triclinic F12Sb2Sr in No. 2 | r2SCAN+rVV10 | per-axis rms displacement of Sr atoms from equilibrium at 0 K 0.048 angstrom | per-axis rms displacement of Sb atoms from equilibrium at 0 K 0.036 angstrom | per-axis rms displacement of F atoms from equilibrium at 0 K 0.066 angstrom
orthorhombic AsCu3S4 | r2SCAN | per-axis rms displacement of Cu atoms from equilibrium at 0 K 0.052 angstrom | per-axis rms displacement of As atoms from equilibrium at 0 K 0.040 angstrom | per-axis rms displacement of S atoms from equilibrium at 0 K 0.050 angstrom
Hf3B4 in Immm | r2SCAN | per-axis rms displacement of Hf atoms from equilibrium at 0 K 0.025 angstrom | per-axis rms displacement of B atoms from equilibrium at 0 K 0.054 angstrom
tetragonal As2BaNi2 in No. 139 | r2SCAN | per-axis rms displacement of Ba atoms from equilibrium at 0 K 0.040 angstrom | per-axis rms displacement of Ni atoms from equilibrium at 0 K 0.050 angstrom | per-axis rms displacement of As atoms from equilibrium at 0 K 0.045 angstrom